DFT results

Calculations on TiRuSi (P-62m) (on the lattice of TiCoSi) with DFT-LDA yield a near-Fermi-level density of states (DOS, window half-width ≈ 0.2 eV) of 0.540 states/eV per atom. With SCAN+rVV10, we obtain for L12 Ru$_{3}$Nb (Pm$\bar{3}$m) (+2% strain along [001], no Poisson relaxation) a near-Fermi-level density of states (DOS, window half-width ≈ 0.2 eV) of 1.032 states/eV per atom, a mean Fermi speed of 5.056 10⁵ m/s, a strain energy of 7.819 meV per atom and a σ$_{uniaxial}$ (tensile > 0) of 8.675 GPa. With rev-vdW-DF2, we obtain for PdTiZr (P4/nmm) (biaxial ε$_{∥}$ = +1.6%, (001) plane) a near-Fermi-level density of states (DOS, window half-width ≈ 0.2 eV) of 0.772 states/eV per atom, a strain energy of 3.107 meV per atom and a mean biaxial stress (tension positive) of 2.076 GPa. Calculations on InPb$_{3}$O (Pm$\bar{3}$m) with HSE06 hybrid DFT yield a near-Fermi-level density of states (DOS, window half-width ≈ 0.2 eV) of 0.311 states/eV per atom. With HSE06 hybrid DFT, we obtain for BaSi$_{2}$ (P6/mmm) (uniaxially strained by -0.5% along [11$\bar{2}$0]) a near-Fermi-level density of states (DOS, window half-width ≈ 0.2 eV) of 0.496 states/eV per atom, a mean Fermi speed of 7.008 10⁵ m/s, a strain energy of -0.105 meV per atom and a σ$_{uniaxial}$ (tensile > 0) of 0.029 GPa. Calculations on Au$_{3}$Pd (Pmm2) with r2SCAN meta-GGA (remark: doubtful) yield a near-Fermi-level density of states (DOS, window half-width ≈ 0.2 eV) of 0.351 states/eV per atom and a mean Fermi speed of 8.298 10⁵ m/s. With MS0, we obtain for InHf$_{2}$C MAX phase (P6$_{3}$/mmc) (at 16 gigapascals) a near-Fermi-level density of states (DOS, window half-width ≈ 0.2 eV) of 0.228 states/eV per atom. Calculations on AlHfS (P4/nmm) with HSE06 hybrid DFT yield a near-Fermi-level density of states (DOS, window half-width ≈ 0.2 eV) of 0.197 states/eV per atom. With WC+SOC, we obtain for ordered Si$_{0.5}$Ge$_{0.125}$Sn$_{0.375}$ (Cmm2) (biaxial ε$_{∥}$ = +1.5%, (001) plane) a near-Fermi-level density of states (DOS, window half-width ≈ 0.2 eV) of 0.040 states/eV per atom. With SCAN+rVV10, we obtain for PbSnSr$_{2}$Si (Pm) (biaxial ε$_{∥}$ = -1.2%, (010) plane) a near-Fermi-level density of states (DOS, window half-width ≈ 0.2 eV) of 0.344 states/eV per atom. With DFT (PBEsol), we obtain for ZnCaGe (P4/nmm) a near-Fermi-level density of states (DOS, window half-width ≈ 0.2 eV) of 0.187 states/eV per atom, a polycrystalline shear modulus in the Voigt-Reuss-Hill approximation of 38.27 GPa, a modulus of elasticity (Hill average) of 94.04 GPa, a stiffness matrix element C11 of 118.0 GPa, a stiffness matrix element C12 of 20.49 GPa and a stiffness matrix element C13 of 36.03 GPa. With MS2, we obtain for AgLuO (P4/nmm) a near-Fermi-level density of states (DOS, window half-width ≈ 0.2 eV) of 0.174 states/eV per atom. Calculations on PdCoHf$_{2}$Ge$_{2}$ (P3m1) with DFT (PBEsol) yield a near-Fermi-level density of states (DOS, window half-width ≈ 0.2 eV) of 0.483 states/eV per atom, a polycrystalline shear modulus in the Voigt-Reuss-Hill approximation of 66.41 GPa, a modulus of elasticity (Hill average) of 175.5 GPa, a stiffness matrix element C11 of 261.7 GPa, a stiffness matrix element C12 of 160.7 GPa and a stiffness matrix element C13 of 108.2 GPa. With r2SCAN meta-GGA, we obtain for ordered Hf$_{0.5}$Ti$_{0.5}$NiW (Imm2) a near-Fermi-level density of states (DOS, window half-width ≈ 0.2 eV) of 1.157 states/eV per atom. With DFT (PBEsol), we obtain for PdSi (P4/nmm) a near-Fermi-level density of states (DOS, window half-width ≈ 0.2 eV) of 0.246 states/eV per atom and a mean Fermi speed of 7.034 10⁵ m/s. Calculations on SnInSb (P3m1) (+1.5% strain along [0001], no Poisson relaxation) with OFR2 yield a near-Fermi-level density of states (DOS, window half-width ≈ 0.2 eV) of 0.389 states/eV per atom, a mean Fermi speed of 8.796 10⁵ m/s, a strain energy of 2.142 meV per atom and a σ$_{uniaxial}$ (tensile > 0) of 0.860 GPa. With HSE06 hybrid DFT, we obtain for BiTl$_{3}$Te$_{4}$ (I4/mmm) a near-Fermi-level density of states (DOS, window half-width ≈ 0.2 eV) of 0.455 states/eV per atom. Calculations on AuAsTe$_{4}$ (C2/m) (uniaxially strained by +1.5% along [100]) with vdW-DF3-opt1 yield a near-Fermi-level density of states (DOS, window half-width ≈ 0.2 eV) of 0.520 states/eV per atom, a strain energy of 0.707 meV per atom and a σ$_{uniaxial}$ (tensile > 0) of 0.572 GPa. Calculations on full-Heusler InCo$_{2}$Fe with r2SCAN+rVV10 yield a near-Fermi-level density of states (DOS, window half-width ≈ 0.2 eV) of 0.645 states/eV per atom, a mean Fermi speed of 3.722 10⁵ m/s, a spin polarization near the Fermi level of -47.96 % and a maximum atom-resolved spin moment of 3.058 μ_B. Calculations on NiCu2In (P4/mmm) with HSE06 hybrid DFT yield a near-Fermi-level density of states (DOS, window half-width ≈ 0.2 eV) of 0.298 states/eV per atom and a mean Fermi speed of 9.556 10⁵ m/s. Calculations on La2TaNb3Rh4 (C222) with BLYP yield a near-Fermi-level density of states (DOS, window half-width ≈ 0.2 eV) of 0.648 states/eV per atom. Calculations on Ca2ZnIn3 (Cm) with AM05 yield a near-Fermi-level density of states (DOS, window half-width ≈ 0.2 eV) of 0.380 states/eV per atom. Calculations on RhCaAs (P$\bar{6}$m2) with DFT (PBEsol) yield a near-Fermi-level density of states (DOS, window half-width ≈ 0.2 eV) of 0.754 states/eV per atom, a mean Fermi speed of 4.592 10⁵ m/s, an intraband plasma frequency ω$_{p}$ (isotropic average) of 5.561 eV, a basal-plane Drude plasma energy ħω_p of 6.500 eV, a ħω_p,c of 2.875 eV and a directionally averaged resistivity–mean free path product of 9.908 10⁻¹⁶ Ω m². Calculations on Al$_{3}$PtRu$_{2}$ (Cmmm) with DFT-LDA yield a near-Fermi-level density of states (DOS, window half-width ≈ 0.2 eV) of 0.272 states/eV per atom. With r2SCAN meta-GGA, we obtain for Cu$_{4}$Li$_{2}$Pt (I4/mmm) a near-Fermi-level density of states (DOS, window half-width ≈ 0.2 eV) of 0.257 states/eV per atom. Calculations on In$_{5}$N$_{4}$P (R3m) (at 5 gigapascals) with DFT-LDA yield a near-Fermi-level density of states (DOS, window half-width ≈ 0.2 eV) of 0.063 states/eV per atom. With vdW-DF3-opt2, we obtain for NbB$_{3}$ (R$\bar{3}$m) a near-Fermi-level density of states (DOS, window half-width ≈ 0.2 eV) of 0.419 states/eV per atom. Calculations on ScNiAl (P-62m) with rev-vdW-DF2 yield a near-Fermi-level density of states (DOS, window half-width ≈ 0.2 eV) of 0.816 states/eV per atom. Calculations on BaAu2InSn (I-4m2) with SCAN+rVV10 yield a near-Fermi-level density of states (DOS, window half-width ≈ 0.2 eV) of 0.412 states/eV per atom. Calculations on ZnPtSr$_{2}$ (Amm2) with MS-B86bl yield a near-Fermi-level density of states (DOS, window half-width ≈ 0.2 eV) of 0.556 states/eV per atom, a mean Fermi speed of 4.858 10⁵ m/s and a total energy with respect to the R3m structure of 45.66 meV per atom. Calculations on Cu$_{3}$AsTe$_{4}$ (I$\bar{4}$2m) (uniaxially strained by +2% along [100]) with HISS yield a near-Fermi-level density of states (DOS, window half-width ≈ 0.2 eV) of 0.088 states/eV per atom. With r2SCAN meta-GGA, we obtain for PtRu (P$\bar{6}$m2) a near-Fermi-level density of states (DOS, window half-width ≈ 0.2 eV) of 1.323 states/eV per atom, a mean Fermi speed of 3.730 10⁵ m/s, an intraband plasma frequency ω$_{p}$ (isotropic average) of 6.754 eV, a basal-plane Drude plasma energy ħω_p of 6.862 eV, a ħω_p,c of 6.532 eV and a directionally averaged resistivity–mean free path product of 5.314 10⁻¹⁶ Ω m².